Task: estimate the r2SCAN+U, with HSE06's ε∞ result for manganese metasilicate clinopyroxene.
Answer: highest vibration at Γ, with the longitudinal shift 1105 cm⁻¹ and static birefringence 0.52

Q: What does r2SCAN, with HSE06's ε∞ give for Ti3Ru2O11 (space group C2/c)?
A: The highest vibration at Γ, with the longitudinal shift is 831 cm⁻¹ and the largest principal refractive index is 3.65.

Q: What does r2SCAN, with HSE06's ε∞ give for Gd9Ti6NbO28 (space group R-3m)?
A: The highest vibration at Γ, with the longitudinal shift is 796 cm⁻¹ and the largest principal refractive index is 2.22.

Q: What does r2SCAN, with HSE06's ε∞ give for YMnNbO6 (space group Cm)?
A: The highest vibration at Γ, with the longitudinal shift is 856 cm⁻¹ and the static birefringence is 1.18.